Simulation summary

| Crystal | Space group | Case | Theory | Remark | Net spin moment of the cell [μB] | Largest spin moment on one atom [μB] |
|---|---|---|---|---|---|---|
| Zn3CdO4 | R3m | N substitutional on O (site 4 of 4), 25% N-doped | LDA | doubtful | 0.118 | 0.075 |
| TiV3O8 | Cmmm | Cl substituting for O (site 1 of 3), 1 in 16 | HSE06 | - | 7 | 1.079 |
| PdK2Cl4 | P4/mmm | neutral vacancy on the K sublattice, supercell size: 28 atoms | PBEsol | - | 1 | 0.122 |
| Cd3MgS4 | P2_1/m | P substitutional on S (next to 6 Cd), substitution level 1/16 | PBEsol | doubtful: the moment doesn't fit the electron count, so bands are partly filled on this k-mesh | 0.778 | 0.166 |
| Ti3La4O12 | R-3 | neutral Ti on the La site (9-fold site), supercell size: 38 atoms | PBE0 | - | 1 | 0.646 |
| AlSb | Cmc2_1 | neutral vacancy on the Sb sublattice, 32-atom supercell at +0.5% (11-20) epitaxial strain | PBEsol | doubtful | 0.493 | 0.028 |
| MoSnS4 | P-6m2 | neutral vacancy on the Mo sublattice, supercell size: 24 atoms | HSE06 | doubtful: the moment doesn't fit the electron count, so bands are partly filled on this k-mesh | 1.5 | 0.195 |
| LiNbO3-type TaLiO3 | - | N substitutional on O, 16.7% N-doped | PBEsol | - | 1 | 0.508 |